Task: estimate the r2SCAN result for the hexagonal W₂Nb₃Si₃C(213̄0) surface in P6₃/mcm.
Answer: γ_surf 2.4 J m-2

Q: What does r2SCAN give for the orthorhombic titanyl sulfate(0 1 1) surface in Pnma?
A: The γ_surf is 0.5 J m-2.

Task: estimate the r²SCAN+rVV10 result for the (011) surface of SrBeI4 in P21/c.
Answer: γ_surf 0.2 J m-2

Q: What does r2SCAN give for the orthorhombic CoTc₃Th₂Si₄(0 2 1) surface in Ccce (without spin polarization)?
A: The γ_surf is 1.8 J m-2.

Task: estimate the r2SCAN result for the hexagonal Zn₄VZr(202̄3) surface in P6₃mc.
Answer: γ_surf 1.8 J m-2

Q: What does r²SCAN+rVV10 give for the (010) surface of Ti(NO3)4 in P21/c?
A: The γ_surf is 0.1 J m-2.

Task: estimate the r2SCAN result for the melilite-type ZnBa₂Ge₂OS₆(2 0 1) surface.
Answer: γ_surf 0.5 J m-2

Q: What does r²SCAN+rVV10 give for the orthorhombic SnLiNaTe₂(1 0 0) surface in Pnma?
A: The γ_surf is 0.3 J m-2.